Simulation summary

With HSE06, we obtain for Cr on Zn's site in wurtzite ZnO (space group P63mc) (charge +2, spin 1, about C3v symmetry, nucleus: Zn with 4 O at 1.94 to 2.11 Å, 3.27 Å from the atom with the most spin, mean of 9 alike) (remark: the isotropic part lacks core polarization) a smallest-magnitude principal value of the ⁶⁷Zn hyperfine tensor of 2.06 MHz, a ⁶⁷Zn HFC tensor eigenvalue of intermediate magnitude of 2.11 MHz and a ⁶⁷Zn A-tensor principal value (largest by magnitude) of 2.75 MHz.